Simulation summary

Compound  System  Method  Remark  net Bader charge of the silicon atom in the ground state [e]  Final-state Bader charge of Si, including the core-hole charge [e]
Si(100)-p(2×2) (clean, buckled dimers)  surface Si atom (bonded to 3 Si, and to W of the adsorbate; 0.2 Å below the adsorbate-free surface's top heavy atom; one of 2 alike) beside reacted WCl5 (split into Cl3W (on Si) and 2 × Cl (on Si)), coverage = 0.85/nm2  r2SCAN on r2SCAN+rVV10 geometries  other products may be lower  -0.04  -1.14